Computed values

Formula & Case & Theory & Remark & Result \\
\hline
reaction HfF4(g) + 3/2 (CH3)3CNH2(g) → HfN(s) + CH3C(CH2)CH3(g) + 1/2 CH3C(CH3)NH(g) + 1/4 C2H4(g) + 4 HF(g) & - & rev-vdW-DF2 & this method missed its lab check, putting depositions too far uphill & electronic reaction energy ΔE$_{r}$ 5.08 eV; Gibbs free energy of reaction at 200 °C and 1 bar partial pressure of each gas 2.68 eV; Gibbs free energy of reaction at 300 °C and 1 bar partial pressure of each gas 2.24 eV; Gibbs free energy of reaction at 400 °C and 1 bar partial pressure of each gas 1.79 eV \\
interstitial Cl in amorphous Ga-Zn oxide (Ga:Zn = 2:1) & at a site where it rests at charge -1 as a chloride ion, with Cl bonded to Zn at 2.28 Å, Zn at 2.71 Å, Zn at 2.82 Å, Fermi level at the conduction band minimum, against ½Cl2 & r2SCAN & a learned potential made the glass; not checked against measurements; one site in one model & formation energy in charge state -1 -1.38 eV \\